{"compound": "monoclinic RbTaO3", "system": "+2.4% [010] uniaxial strain", "method": "DFT-PBEsol", "remark": "doubtful", "hole mass (harmonic mean over directions) [m_e]": 5.259}
{"compound": "Ga3AlAs4", "space_group": "Pm", "system": "+2% biaxial strain in the (001) plane", "method": "HSE06@PBE", "calculated band gap [eV]": 1.18, "experiment": "Ga0.75Al0.25As (alloy, F-43m): band gap = 1.81 eV (film, 300 K, direct, reflectivity)"}
{"compound": "trigonal TiSnSi2O8", "space_group": "P3, trigonal", "system": "ordered P3 structure with 50% unlike-atom pairs", "method": "DFT-r2SCAN", "remark": "doubtful: it includes the strain energy of another functional's geometry", "energy of formation [eV per atom]": -2.66}
{"compound": "monoclinic MgPbGe2N4", "space_group": "Cm, monoclinic", "system": "P = 2 GPa", "method": "CHGNet 0.3.0+D3(BJ) (machine-learned potential)", "volume [Å³ per atom]": 13.2}
{"compound": "antifluorite K2Se", "method": "DFT-r2SCAN", "remark": "doubtful", "hole mass (harmonic mean over directions) [m_e]": 3.151}
{"compound": "YZnGaO4", "space_group": "R3m", "system": "-0.8% biaxial strain in the (10-10) plane", "method": "DFT-PBE", "calculated smallest direct gap [eV]": 2.373}
{"compound": "rhombohedral ordered InSe0.5S0.5", "space_group": "R3m, rhombohedral", "system": "ε_biax = +0.75% in the (0001) plane", "method": "PET-OMAD-S+D3(BJ) (machine-learned potential)", "energy relative to the unstrained cell [meV/atom]": 0.858, "mean in-plane stress, positive in tension [GPa]": 0.721}
{"compound": "Zn2SSe", "space_group": "P-4m2", "system": "+1.5% biaxial strain in the (001) plane", "method": "GLLB-SC", "hole mass (harmonic mean over directions) [m_e]": 0.332}